DFT results

We ran r²SCAN on ZrTiAl [Cmcm, No. 63] and found that its net moment is 0.00 μB per atom.

When Tl3Pu2TiSe6 [C2/m] is calculated with r2SCAN+rVV10, the net moment is 0.00 μB per atom.